First-principles data

| Formula | Space group | Case | Functional | Remark | ⁶⁹Ga isotropic hyperfine coupling [MHz] | b(⁶⁹Ga) (axial hf term, A∥ = a + 2b) [MHz] |
|---|---|---|---|---|---|---|
| wurtzite gallium nitride | P6_3mc, No. 186 | Ca-Sc pair (Ca_Ga–Sc_Ga), charge +1, spin 1, about Cs symmetry, nucleus: Ga with 4 N at 1.92 to 1.96 Å, 1.96 Å from the atom with the most spin, mean of 2 alike | PBEsol on HSE06 geometries | the isotropic part lacks core polarization | -29.3 | 1.13 |
| β-gallium oxide | - | C-Fe pair (C_O–Fe_Ga), charge +3, spin 2, on the Ga site with 6 O at a mean 2.00 Å and the O site with 3 Ga at a mean 1.87 Å, about Cs symmetry, nucleus: Ga with 4 O at 1.79 to 1.92 Å, 2.8 Å from the atom with the most spin, mean of 2 alike | DD-PBE0 on HSE06 geometries | the isotropic part lacks core polarization | 1.32 | 0.73 |